free-standing (112) slab of tetragonal (P42/nmc) ZrO₂ with 8 cation layers, Miller indices based on a 3.6 × 3.6 × 5.2 Å unit cell, each surface carrying 3 extra O in peroxide form per 37 Å² cell
functional: r2SCAN on r2SCAN+rVV10 geometries
remark: not checked against measurements; the bare film is only metastable
E_ads per O bound as peroxide (vs. bare film + O₂, negative if favorable): 0.356 eV

vacuum-separated Hf₀.₅Zr₀.₅O₂ (011) slab containing 6 cation planes and constructed from the non-centrosymmetric orthorhombic structure (space group Pca2_1), polarized along c, alternating planes of hafnium and zirconium, F⁻ attached to the positive face and fluorine substituted for oxygen on the negative face, 1 of each per 37 Å²
functional: r2SCAN+rVV10
remark: not checked against measurements; the bare film is only metastable
per-pair energy of placing charges on the bare film's surfaces by reaction with HF and elimination of H₂O (negative means energetically favourable): -4.252 eV
ionization potential change ΔI compared with the bare slab (bulk valence band top to vacuum level, both faces averaged): 0.70 eV

free-standing (001) slab of tetragonal (P42/nmc) HfO₂ with 6 cation layers, orientation given for a 3.6 × 3.6 × 5.2 Å bulk cell, each surface with 2 NH in place of 2 O per 25 Å²
functional: HSE06 on r2SCAN+rVV10 geometries
remark: not checked against measurements; the bare film is only metastable; it may have no barrier to the lower form; only metastable
surface functionalization energy per O replaced by NH (from the bare film, reactant NH₃, byproduct H₂O, negative if downhill): 1.060 eV